| formula | space group | case | functional | ionization energy [eV] | experiment |
|---|---|---|---|---|---|
| 4H-SnS2 | P63mc, no. 186 | two-dimensional structure, 1 layer | HSE06@PBE | 7.32 | SnS2 (P-3m1): ionisation energy = 6.44 eV (single crystal, 300 K, slight surface contamination, possible band bending, XPS) |